FePdP (P4/nmm, no. 129) by Meep, on r²SCAN => wire-grid polarisation extinction ratio for 193 nm light 25.2 dB, wire-grid polarizer transmittance at 193 nm 28 %
Cs2NaAcF6 (Fm-3m) by r2SCAN => formation energy from the elements -3.52 eV/atom
AgBiTi2O6 (R3, no. 146) by HSE06 with spin-orbit coupling => CBM k-linear spin-splitting strength (HSE06+SOC) 0.48 eV Å, overall single-axis fraction of the CBM spin texture (HSE06) 50 %, direct–fundamental bandgap difference ΔEg in HSE06 with SOC 0.22 eV, overall single-axis fraction of the VBM spin texture (HSE06) 35 %, HSE06 VBM valley splitting 0.000 meV, proportion of Rashba-type spin texture at the CB edge calculated with HSE06 39 %
ZrOsSb(111) slab (F-43m, no. 216) by r2SCAN => E_surf 1.39 J m⁻²